β-Si3N4(0001) with mixed NH2 (6.0 per nm²) and NH (6.0 per nm²) termination, reaction N-SiCl3* + H → N-SiCl2* + HCl (ligand's removal by a hydrogen atom; following N-H* + SiCl4 → N-SiCl3* + HCl; the grafted Si is bonded to one NH of the surface), surface supercell of 1.50 nm²
functional: transition-state theory on HSE06-D3(BJ)//r²SCAN+rVV10
remark: not checked against measurements; a lower path may exist
base-10 logarithm of the per-site rate (s⁻¹, per free site) of barrier crossing from the gas at 1 Torr and 100 °C: -3.7
base-10 logarithm of the per-site rate (s⁻¹, per free site) of barrier crossing from the gas at 1 Torr and 200 °C: -1.7
base-10 logarithm of the per-site rate (s⁻¹, per free site) of barrier crossing from the gas at 1 Torr and 300 °C: -0.5
base-10 logarithm of the per-site rate (s⁻¹, per free site) of barrier crossing from the gas at 1 Torr and 400 °C: 0.4